Simulation summary

r2SCAN predicts that LaAuGa [Imm2] has an elastic constant (C44) of 34.5 GPa, an elastic constant (C55) of 49.8 GPa and an elastic constant (C66) of 26.4 GPa.
r2SCAN predicts that Ba$_2$Sr$_8$Pd [P$\bar{1}$] has an elastic constant (C44) of 6.5 GPa, an elastic constant (C55) of 7.5 GPa, an elastic constant (C66) of 5.0 GPa, an elastic constant (C14) of 0.1 GPa, an elastic constant (C15) of -0.3 GPa and an elastic constant (C16) of -3.2 GPa.
r2SCAN gives K$_2$SiO$_2$(NH$_2$)$_2$ [P2$_1$/c] an elastic constant (C11) of 39.6 GPa, an elastic constant (C12) of 19.8 GPa, an elastic constant (C13) of 17.3 GPa, an elastic constant (C22) of 57.9 GPa, an elastic constant (C23) of 23.1 GPa and an elastic constant (C33) of 66.0 GPa.
r2SCAN predicts that BaCoRhGe$_2$ [I$\bar{4}$m2] has an elastic constant (C11) of 135 GPa, an elastic constant (C12) of 46.5 GPa, an elastic constant (C13) of 46.8 GPa, an elastic constant (C33) of 70.4 GPa, an elastic constant (C44) of 47.4 GPa and an elastic constant (C66) of 58.8 GPa.
r2SCAN gives Ba$_3$InGaGe$_2$ [Imm2] an elastic constant (C11) of 80.1 GPa, an elastic constant (C12) of 15.3 GPa, an elastic constant (C13) of 18.1 GPa, an elastic constant (C22) of 63.3 GPa, an elastic constant (C23) of 22.1 GPa and an elastic constant (C33) of 64.0 GPa.
r2SCAN gives RuBiAs [P2$_1$/c] an elastic constant (C46) of -11.8 GPa.
r2SCAN predicts that Ba$_2$YPaO$_6$ [C2/m] has an elastic constant (C46) of 0.2 GPa.
r2SCAN gives NiGe$_2$ (nickel digermanide) [Cmce] an elastic constant (C44) of 56.2 GPa, an elastic constant (C55) of 33.0 GPa and an elastic constant (C66) of 31.1 GPa.
r2SCAN predicts that Ru$_5$RhAl$_6$ [Cmmm] has an elastic constant (C11) of 387 GPa, an elastic constant (C12) of 125 GPa, an elastic constant (C13) of 150 GPa, an elastic constant (C22) of 388 GPa, an elastic constant (C23) of 149 GPa and an elastic constant (C33) of 362 GPa.
r2SCAN predicts that CaAu$_4$As$_2$ [R$\bar{3}$m] has an elastic constant (C11) of 124 GPa, an elastic constant (C12) of 108 GPa, an elastic constant (C13) of 42.6 GPa, an elastic constant (C33) of 87.7 GPa, an elastic constant (C44) of 9.9 GPa and an elastic constant (C14) of -1.4 GPa.
r2SCAN predicts that YCo$_4$B$_4$ [P4$_2$/n] has an elastic constant (C16) of 20.3 GPa.
r2SCAN gives Ta4CuGa [I422] an elastic constant (C11) of 326 GPa, an elastic constant (C12) of 162 GPa, an elastic constant (C13) of 133 GPa, an elastic constant (C33) of 378 GPa, an elastic constant (C44) of 129 GPa and an elastic constant (C66) of 126 GPa.
r2SCAN predicts that Sr2UO5 [P21/c] has an elastic constant (C46) of -0.5 GPa.
r2SCAN+rVV10 predicts that AsTe$_2$ [P$\bar{3}$m1] (remark: elastically unstable) has an elastic constant (C11) of 75.0 GPa, an elastic constant (C12) of 49.1 GPa, an elastic constant (C13) of 58.3 GPa, an elastic constant (C33) of 77.3 GPa, an elastic constant (C44) of 4.1 GPa and an elastic constant (C14) of -9.7 GPa.
r2SCAN predicts that Y5ScSe6 [C2/m] has an elastic constant (C11) of 133 GPa, an elastic constant (C12) of 48.0 GPa, an elastic constant (C13) of 71.7 GPa, an elastic constant (C22) of 133 GPa, an elastic constant (C23) of 72.1 GPa and an elastic constant (C33) of 108 GPa.
r2SCAN predicts that SrSnSi$_3$O$_9$ [P$\bar{6}$c2] has an elastic constant (C11) of 184 GPa, an elastic constant (C12) of 72.2 GPa, an elastic constant (C13) of 87.8 GPa, an elastic constant (C33) of 219 GPa and an elastic constant (C44) of 53.8 GPa.
r2SCAN gives PdCrTiO6 [P42nm] an elastic constant (C11) of 270 GPa, an elastic constant (C12) of 204 GPa, an elastic constant (C13) of 179 GPa, an elastic constant (C33) of 434 GPa, an elastic constant (C44) of 84.9 GPa and an elastic constant (C66) of 224 GPa.
r2SCAN predicts that NaC$_4$N$_3$ (sodium tricyanomethanide) [P$\bar{1}$] has an elastic constant (C45) of 1.7 GPa, an elastic constant (C46) of 1.8 GPa and an elastic constant (C56) of -2.0 GPa.
r2SCAN gives BaMg2ZnIn [I4mm] an elastic constant (C11) of 67.3 GPa, an elastic constant (C12) of 12.8 GPa, an elastic constant (C13) of 28.7 GPa, an elastic constant (C33) of 45.4 GPa, an elastic constant (C44) of 23.0 GPa and an elastic constant (C66) of 18.4 GPa.
r2SCAN+U gives Ni5Te2O12 [C2] an elastic constant (C44) of 39.9 GPa, an elastic constant (C55) of 58.0 GPa, an elastic constant (C66) of 75.0 GPa, an elastic constant (C15) of -2.1 GPa, an elastic constant (C25) of -0.6 GPa and an elastic constant (C35) of -7.1 GPa.
r2SCAN predicts that Gd2TiO5 [Pnma] has an elastic constant (C11) of 197 GPa, an elastic constant (C12) of 90.9 GPa, an elastic constant (C13) of 102 GPa, an elastic constant (C22) of 245 GPa, an elastic constant (C23) of 118 GPa and an elastic constant (C33) of 225 GPa.
r2SCAN gives PrAuAl [Pnma] an elastic constant (C11) of 144 GPa, an elastic constant (C12) of 47.2 GPa, an elastic constant (C13) of 66.0 GPa, an elastic constant (C22) of 145 GPa, an elastic constant (C23) of 73.8 GPa and an elastic constant (C33) of 101 GPa.
r2SCAN gives ScHf$_5$N$_6$ [C2/m] an elastic constant (C46) of 42.5 GPa.
r2SCAN gives La2Fe2Ge2N [C2/m] an elastic constant (C46) of 10.3 GPa.